Computed values

[GGA-PBEsol] TaMoN in P4/nmm, Mn substituting for Ta, 1 in 8: energy of substitution = 2.30 eV
[GGA-PBEsol] Sn2GaAu2 in Cmc21, Cd substituting for Ga, substituted fraction x = 1/6: energy of substitution = 0.42 eV
[MS-B86bl] Zr2Hf3Se7Te3 in P3m1, P substituting for Se (site 6 of 7), substituted fraction x = 1/21 (remark: doubtful: it includes the strain energy of another functional's geometry): energy of substitution = 1.36 eV
[PET-OMat-S (machine-learned potential)] Ni6ScSi6 in P-31m, Cu substituting for Ni, substituted fraction x = 1/18: energy of substitution = 0.92 eV
[r2SCAN+rVV10] cubic zinc dioxide, Li substituting for Zn, substituted fraction x = 1/16: energy of substitution = -0.31 eV
[r2SCAN+rVV10] Al2Ni5Ge in C2/m, As substituting for Ge, substituted fraction x = 1/4 (remark: doubtful: it includes the strain energy of another functional's geometry): energy of substitution = 0.41 eV
[HSE] NbMoRuC in P-6m2, V substituting for Nb, 1 in 8: energy of substitution = -0.18 eV
[GGA-PBEsol] Zr5HfP6 in C2/m, W substituting for Zr (site 3 of 3), substituted fraction x = 1/15: energy of substitution = 3.52 eV
[r²SCAN] Ra2TeF2 in I4/mmm, As substituting for Te, substituted fraction x = 1/5 (remark: doubtful: the cell's symmetry or starting geometry may have kept it from a lower structure): energy of substitution = 2.72 eV
[PET-OMat-S (machine-learned potential)] Mo7W5 in C2/m, Nb substituting for W (next to 6 Mo and 2 W), substituted fraction x = 1/15: energy of substitution = -0.33 eV
[GGA-PBEsol] Al3Ga2In2As7 in Cm, Cd substituting for Al (site 3 of 3), substituted fraction x = 1/9: energy of substitution = 1.24 eV
[r2SCAN+rVV10] rock-salt tin(II) selenide, Rh substituting for Sn, substituted fraction x = 1/27 (remark: doubtful: it includes the strain energy of another functional's geometry): energy of substitution = 1.62 eV
[r²SCAN] BiCaO2I in Cmcm, F substituting for O, substituted fraction x = 1/12: energy of substitution = 0.50 eV
[AM05] Sn3Pb3S4Se2 in P-1, Au substituting for Sn (next to 3 S and 3 Se), substituted fraction x = 1/9 (remark: doubtful: it includes the strain energy of another functional's geometry): energy of substitution = 1.38 eV
[r2SCAN+rVV10] D019 Co3W, Sn substituting for Co, substituted fraction x = 1/18 (remark: doubtful: it includes the strain energy of another functional's geometry): energy of substitution = 1.63 eV
[rev-vdW-DF2] C15 Co2Nb in Fd-3m, Hf substituting for Co, substituted fraction x = 1/16 (remark: doubtful: it includes the strain energy of another functional's geometry): energy of substitution = 0.59 eV
[r2SCAN+D3(BJ)] perovskite TiYO3, Ge substituting for O (4-fold site), substituted fraction x = 1/24 (remark: doubtful: it includes the strain energy of another functional's geometry): energy of substitution = 8.68 eV
[PET-MAD-S 1.6 (machine-learned potential)] Hf4GaGeC2 in P-6m2, Cl substituting for C, 1 in 8: energy of substitution = 2.09 eV
[HSE] BaMg2Si2 in I4/mmm, La substituting for Ba, 1 in 5: energy of substitution = -0.27 eV
[r²SCAN] Hf2Ge in I4/mcm, Ba substituting for Hf, substituted fraction x = 1/16: energy of substitution = 4.34 eV
[SOGGA] tetragonal platinum monosulfide, Na substituting for Pt, substituted fraction x = 1/16: energy of substitution = 0.17 eV
[rVV10] alpha-arsenic(III) telluride in C2/m, Au substituting for Te (site 3 of 3), substituted fraction x = 1/18: energy of substitution = 0.91 eV
[PET-OMAD-S (machine-learned potential)] B20 ruthenium monosilicide, S substituting for Ru, substituted fraction x = 1/16: energy of substitution = 2.37 eV
[PET-OMat-S (machine-learned potential)] Ca2AgAl7 in P4mm, Pb substituting for Ag, 1 in 4: energy of substitution = 1.09 eV
[r2SCAN+rVV10+SOC] In3Se2S in C2/m, I substituting for S, 1 in 6 (remark: doubtful: it includes the strain energy of another functional's geometry): energy of substitution = 1.03 eV
[GGA-PBEsol] Pd13Fe3 in Amm2, Cu substituting for Pd (site 3 of 7), substituted fraction x = 1/26: energy of substitution = 0.02 eV
[rVV10] TaS2 in R-3m, Br substituting for S (site 2 of 2), 1 in 16: energy of substitution = 0.20 eV
[SCAN+rVV10] Ga2RuHf6 in P-62m, Cd substituting for Ga, substituted fraction x = 1/6 (remark: doubtful: it includes the strain energy of another functional's geometry): energy of substitution = 1.51 eV
[HSE] Al3InN4 in Cmmm, Cd substituting for In, substituted fraction x = 1/4 (remark: doubtful: it includes the strain energy of another functional's geometry): energy of substitution = 2.48 eV
[SevenNet-0 (machine-learned potential)] In3Sc9O2 in P-3m1, Br substituting for O, substituted fraction x = 1/4: energy of substitution = 5.20 eV
[HSE] Zn3Pt2Sc in P6/mmm, Hf substituting for Sc, substituted fraction x = 1/6 (remark: doubtful: it includes the strain energy of another functional's geometry): energy of substitution = 0.45 eV
[GGA-PBEsol] aluminium antimonide, Ge substituting for Al, substituted fraction x = 1/27 (remark: doubtful): energy of substitution = 1.00 eV